DFT results

RPBE predicts that diffusion of the pair of substitutional Si and a vacancy on Ni sites along the Σ9 (221)[1-10] symmetric tilt grain boundary in CsCl-type NiAl (remark: not checked against measurements; the defect's lowest form includes an antisite, and might come apart) has a defect formation energy at the boundary minus that of the same defect in bulk NiAl of -1.64 eV.